Computed values

Within r2SCAN+D3(BJ), HfZr2S5Te (P1, No. 1) (+1% isotropic strain within the (001) plane) is found to have an orientationally averaged effective hole mass (harmonic average) of 0.786 m0, a strain energy of 2.223 meV atom⁻¹ and an average in-plane normal stress (+ tensile, − compressive) of 1.466 GPa. Within GGA-PBEsol, Mg2SeTe (P-4m2) is found to have a mean atomic volume of 30 A^3/atom. NbPt3 (Pm-3m) was studied in PET-OMat-S (machine-learned potential), where its VRH shear modulus G equals 79.18 GPa, its Young's modulus (Voigt–Reuss–Hill average) equals 214.6 GPa, its C11 equals 330.7 GPa, its C12 equals 204.9 GPa, its C44 equals 92.35 GPa and its ν_H equals 0.355. Within SOGGA, ordered SnS0.5Se1.5 (Pmm2, No. 25) is found to have a density of states within about 0.4 eV of the Fermi energy of 0.218 states/eV per atom. Within GGA-PBEsol, VAg4 (C2/m) is found to have a mean atomic volume of 16 A^3/atom. Sr2CaCoS6 (P21/c, No. 14) (non-spin-polarized) was studied in r²SCAN (remark: doubtful), where its relative energy (reference: run with ferromagnetic initial moments) equals 98.68 meV per Co atom. Within r²SCAN, Al6C3N2 (R-3m, No. 166) ([1-100] axis strained by +1%, remaining dimensions unchanged) is found to have a strain energy of 1.051 meV atom⁻¹ and a tension-positive uniaxial stress of 3.259 GPa. HfW4Se10 (P-3m1, No. 164) was studied in rMS-RPBEl (remark: doubtful: it includes the strain energy of another functional's geometry), where its E_f equals -0.3 eV per atom. Within GGA-PBEsol, Ba2BiPO6 (Fm-3m, No. 225) (remark: doubtful) is found to have an orientationally averaged effective hole mass (harmonic average) of 1.046 m0. CaPbHfNbO6 (P4/nmm, No. 129) was studied in GGA-PBEsol, where its E_f equals -2.7 eV per atom. PtPdNiSi3 (Pm, No. 6) was studied in HSE06, where its density of states within about 0.4 eV of the Fermi energy equals 0.214 states/eV per atom. lanthanum oxyorthosilicate (C2/c, No. 15) (-1.5% isotropic strain within the (001) plane) was studied in r²SCAN, where its orientationally averaged effective hole mass (harmonic average) equals 2.367 m0, its strain energy equals 2.768 meV atom⁻¹ and its average in-plane normal stress (+ tensile, − compressive) equals -1.813 GPa.